Calculated properties

- Cu$_2$ZnSnSeS$_3$ [Cm], (001) slab: r2SCAN meta-GGA γ$_{surf}$ 0.4 J/m2
- titanium ruthenium silicide (Ti$_3$Ru$_4$Si) [Im$\bar{3}$m], (211) slab: r2SCAN meta-GGA γ$_{surf}$ 2.9 J/m2